DFT results

BaTi2P2O (P4/mmm) by r²SCAN => total solar absorptance of a smooth, flat surface 63 %, daylight transmittance at a film thickness of 200 nm 0.0 %, intermediate-to-maximum principal plasma frequency ratio 0.96, optical reflectance for 555 nm light 32 %, plasmonic FOM (−Re ε/Im ε) at 555 nm 0.00, absolute reflectance anisotropy between polarizations at 555 nm 11 points
NiSi2P3 (Imm2) by r2SCAN, at 300 K with vibrations => equilibrium volume at room temperature (r2SCAN + phonons) 17.26 Å^3/atom
Bi2ScInO6 (R3) by r²SCAN (remark: without LO-TO splitting) => highest phonon wavenumber at q = 0 (without LO–TO splitting) 645 cm⁻¹
LaFeRuGe2 (I-4m2) by r²SCAN => theoretical density 7.94 g/cm³, atomization energy per atom 5.09 eV per atom, density of states at the Fermi level 0.498 per eV per atom
LiPdGa2 (Fm-3m) by r²SCAN => total solar absorptance of a smooth, flat surface 32 %, plasmonic FOM (−Re ε/Im ε) at 633 nm 0.15, optical reflectance for 633 nm light 52 %, daylight transmittance at a film thickness of 10 nm 24 %, absolute reflectance anisotropy between polarizations at 633 nm 0 points, mean imaginary relative permittivity ε″ due to interband transitions in the 800–2500 nm range 18.6
Sn5SiO4(PO4)2 (P2_1) by r2SCAN+rVV10 => pressure coefficient of the mean refractive index 32.36 10⁻³ per GPa, max. stress optical coefficient (SOC) 8.06 per TPa, maximum acousto-optic figure of merit M2 for longitudinal waves 29.67 10⁻¹⁵ s³/kg, Brillouin figure (n⁷p²/ρv)_max 533 10⁻⁹ m² s/kg
RbAgBi2O4 (C2/m) by DD-r2SCANH with spin-orbit coupling => theoretical electronic band gap 3.70 eV
CsIO3 (R3m) by r²SCAN => high-frequency relative permittivity 3.19, frequency of the softest optical mode at the Brillouin-zone center 78 cm⁻¹, wavenumber of the highest vibrational mode at the Brillouin zone center with TO–LO splitting 807 cm⁻¹, average frequency of the IR-active modes 99 cm⁻¹
IrAlSi (F-43m) by r²SCAN => magnetic moment per atom 0.00 μB/atom
Zr5TlSb2 (I4/mcm) by r2SCAN+rVV10 => atomic volume 22.2 Å^3/atom
LiH3F4 (R3) by r²SCAN => formation energy per atom -2.01 eV per atom
NaCo2As2 (I4/mmm) by r²SCAN => formation energy per atom -0.30 eV per atom
monoclinic ScOF (P21/c) by HSE (remark: without LO-TO splitting) => highest phonon wavenumber at q = 0 (without LO–TO splitting) 682 cm⁻¹
potassium bismuth double tungstate (KBiW2O8) (C2) by r²SCAN => magnetic moment per atom 0.00 μB/atom
α-lanthanum metaborate by r²SCAN => high-frequency relative permittivity 3.16, frequency of the softest optical mode at the Brillouin-zone center 106 cm⁻¹, wavenumber of the highest vibrational mode at the Brillouin zone center with TO–LO splitting 1552 cm⁻¹
Nb4CoBe (I422) by r²SCAN (remark: the magnetic order is undecided) => site magnetic moment (max.) 0.48 μ_B, μ0M 0.00 T, magnitude of the spin polarization at the Fermi level 0.0 %, energy of the lowest non-ferromagnetic order relative to the ferromagnetic state -2.6 meV per magnetic atom
SrPt3P (P4/nmm) by r2SCAN+rVV10 => total solar absorptance of a smooth, flat surface 45 %, plasmonic FOM (−Re ε/Im ε) at 633 nm 0.00, optical reflectance for 633 nm light 56 %
Ge3SbTe4I (P3m1), gap: own, wavelength: 589, thickness: 500 by r2SCAN+rVV10 => Δn(589 nm) 0.440
6R-lead diiodide (R-3m) by r2SCAN+rVV10 => exfoliation energy per unit area 11.0 meV/Å²
Sc2TlC (R-3m) by r²SCAN => atomic volume 18.6 Å^3/atom
orthorhombic strontium tin oxide (Pnma) by an optimally tuned hybrid (PBE-based) => optimally tuned αSR 25.1 %, WF spread Ω for the orbital used to tune the hybrid 1.14 Å²
CsTaNbTe4 (Pmm2) by r2SCAN, for the best-conducting or the mean polarisation => Epl of the lowest plasmon mode (best-conducting or average polarization) 12.50 eV
Cs2LuF5 (I-4m2) by r²SCAN => εs 8.0
body-centered tetragonal niobium(IV) oxide (I4_1/a) by r²SCAN => high-frequency relative permittivity 9.74, lowest optical phonon frequency 72 cm⁻¹, wavenumber of the highest vibrational mode at the Brillouin zone center with TO–LO splitting 777 cm⁻¹, largest principal refractive index 3.13, largest principal component of the Born dynamical charge on niobium 7.85 e; vs experiment: electronic permittivity = 7.2 (low-temperature phase (distorted rutile), in the basal plane, 298 K, IR reflectance oscillator fit)
CsSb2ClF6 (Imm2) by HSE => theoretical electronic band gap 4.99 eV
lutetium triiodide (LuI3) (R-3) by HSE06+D3 => atomic volume 38.5 Å^3/atom
SrZn4Al (Cmmm) by r²SCAN => total solar absorptance of a smooth, flat surface 32 %, plasmonic FOM (−Re ε/Im ε) at 532 nm 0.55, optical reflectance for 532 nm light 69 %, daylight transmittance at a film thickness of 10 nm 13 %, absolute reflectance anisotropy between polarizations at 532 nm 7 points
YZrF7 (P2_1/m) by r²SCAN => magnetic moment per atom 0.00 μB/atom
Ca2La3N3H4 (R-3m) by r²SCAN (remark: the magnetic order is undecided) => magnetic moment per atom 0.03 μB/atom
(C4H5O2N3)(NH3) (P1) by r2SCAN+D4 => atomic volume 8.6 Å^3/atom
Li3MgCd2P3 (Imm2) by GGA-PBEsol => atomic volume 18.1 Å^3/atom
LaRu2Ge2 (I4/mmm) by r²SCAN => formation energy per atom -0.74 eV per atom